Calculated properties

Formula	Symmetry	System	Functional	Remark	Segregation energy per Ge atom from the bulk to the relaxed fracture surface (negative for an embrittler) [eV]	Relative change in relaxed work of separation with respect to the pure crystal [%]
silver (Ag)	Fm-3m	(111) cleavage through a layer of substitutional Ge on Ag sites, 3.42 Ge atoms/nm² (1 per 4 primitive surface cells), charge-neutral supercell, cleaved between atomic layers 2.37 Å apart	r2SCAN+rVV10 on r2SCAN geometries	the same calculation in r2SCAN missed its lab check	-0.39	-8.9
Cu	Fm-3m	cleavage through a sheet of Ge on Cu sites in the (111) plane, 4.52 Ge per nm² or 1 per 4 primitive cells of the plane, neutral cell, cut between atomic planes 2.06 Å apart	PBEsol on rescaled r2SCAN geometries	the same calculation in r2SCAN missed its lab check	-0.81	-17.9